Computed values

Formula  Space group  Theory  Result
La4SiSbS2  P2/m, No. 10  r2SCAN+rVV10  mean Bader basin volume (La) 23.5 Å³; mean Bader basin volume (Si) 36.3 Å³; mean Bader basin volume (Sb) 40.7 Å³; mean Bader basin volume (S) 30.6 Å³
IrCdTlH6  P312, No. 149  r2SCAN meta-GGA  mean Bader basin volume (Ir) 19.7 Å³; mean Bader basin volume (Cd) 19.4 Å³; mean Bader basin volume (Tl) 33.0 Å³; mean Bader basin volume (H) 7.5 Å³
MgCo6Ga6  Immm  r2SCAN meta-GGA  mean Bader basin volume (Mg) 5.9 Å³; mean Bader basin volume (Co) 12.8 Å³; mean Bader basin volume (Ga) 15.1 Å³
Sc7SbS5  Cmcm, No. 63  r2SCAN meta-GGA  mean Bader basin volume (Sc) 12.2 Å³; mean Bader basin volume (Sb) 38.3 Å³; mean Bader basin volume (S) 24.9 Å³
La2Rh4SnP3  P-4m2, No. 115  r2SCAN meta-GGA  mean Bader basin volume (La) 20.0 Å³; mean Bader basin volume (Rh) 18.0 Å³; mean Bader basin volume (Sn) 17.7 Å³; mean Bader basin volume (P) 16.9 Å³
ordered Cu3In0.5Al0.5  Pmm2, No. 25  r2SCAN meta-GGA  mean Bader basin volume (Cu) 13.3 Å³; mean Bader basin volume (In) 15.8 Å³; mean Bader basin volume (Al) 8.1 Å³
La4RuCl5  C2/m, No. 12  r2SCAN+rVV10  mean Bader basin volume (La) 24.7 Å³; mean Bader basin volume (Ru) 34.1 Å³; mean Bader basin volume (Cl) 31.7 Å³
ZnMnBr4  R-3m, No. 166  r2SCAN+U+rVV10  mean Bader basin volume (Zn) 11.6 Å³; mean Bader basin volume (Mn) 11.9 Å³; mean Bader basin volume (Br) 32.9 Å³
Ca2SnGeN4  Pmn21  r2SCAN meta-GGA  mean Bader basin volume (Ca) 13.3 Å³; mean Bader basin volume (Sn) 15.2 Å³; mean Bader basin volume (Ge) 9.6 Å³; mean Bader basin volume (N) 17.5 Å³
CuSbSe  P2_13, No. 198  r2SCAN meta-GGA  mean Bader basin volume (Cu) 13.5 Å³; mean Bader basin volume (Sb) 24.7 Å³; mean Bader basin volume (Se) 24.4 Å³
SrScRh6B4  Pmmm, No. 47  r2SCAN meta-GGA  mean Bader basin volume (Sr) 15.7 Å³; mean Bader basin volume (Sc) 11.4 Å³; mean Bader basin volume (Rh) 16.4 Å³; mean Bader basin volume (B) 7.6 Å³
Mo2Rh4Pt3  C2/m, No. 12  r2SCAN meta-GGA  mean Bader basin volume (Mo) 12.3 Å³; mean Bader basin volume (Rh) 14.3 Å³; mean Bader basin volume (Pt) 16.4 Å³
Ni4IrPt5  P4/mmm, No. 123  r2SCAN meta-GGA  mean Bader basin volume (Ni) 9.9 Å³; mean Bader basin volume (Ir) 14.6 Å³; mean Bader basin volume (Pt) 16.1 Å³
lanthanum oxycarbonate (La2O2(CO3))  Cmcm, No. 63  r2SCAN meta-GGA  mean Bader basin volume (La) 18.7 Å³; mean Bader basin volume (C) 3.6 Å³; mean Bader basin volume (O) 14.9 Å³
BaSr2Np3N8  R3m, No. 160  r2SCAN meta-GGA  mean Bader basin volume (Ba) 28.9 Å³; mean Bader basin volume (Sr) 19.6 Å³; mean Bader basin volume (Np) 16.0 Å³; mean Bader basin volume (N) 16.9 Å³
Cr19S30  P-1, No. 2  r2SCAN meta-GGA  mean Bader basin volume (Cr) 9.5 Å³; mean Bader basin volume (S) 22.9 Å³